r2SCAN meta-GGA predicts that Ba5Sr2Ca4 in C2/m has a theoretical energy gap of 0.00 eV.
HSE06 hybrid DFT predicts that monoclinic AgMnTe2 in P21/m, #11 has a theoretical energy gap of 0.00 eV.
HSE06 hybrid DFT gives monoclinic AgAuTeSe3 in P21/m, #11 a theoretical energy gap of 0.23 eV.
r2SCAN meta-GGA gives orthorhombic Sc2Co2In in Cmmm, #65 a theoretical energy gap of 0.00 eV.